{"formula": "interstitial hydrogen in the subsurface region of stepped Ir(211)", "case": "the most weakly bound atom of an adsorbed layer of 15.1 H atoms/nm² (11 per cell), with the others left on the surface, most stable site 2.15 to 4.3 Å deep", "xc": "rev-vdW-DF2", "height of H above the clean surface's top atoms [Å]": -3.60, "distance from H to the nearest Ir [Å]": 1.87, "distance from H to the nearest other H of the layer [Å]": 4.77, "Bader charge of H [e]": 0.00}
{"formula": "TS for H hopping inward at the stepped Rh(211) face", "case": "the most weakly bound atom of an adsorbed layer of 15.5 H atoms/nm² (11 per cell), with the others left on the surface, between its most stable site on the surface and that up to 2.15 Å deep", "xc": "rev-vdW-DF2", "height of H above the clean surface's top atoms [Å]": -1.33, "distance from H to the nearest Rh [Å]": 1.68, "distance from H to the nearest other H of the layer [Å]": 2.95, "Bader charge of H [e]": -0.12}